Calculations on BiAs3Sb4Se6Te6 [Pm, #6] with r2SCAN+rVV10 (remark: doubtful: it includes the strain energy of another functional's geometry) yield an E_mix (ref. Bi2Sb2Se3Te3 and As2Sb2Se3Te3, both Cm) of 14.97 meV per atom.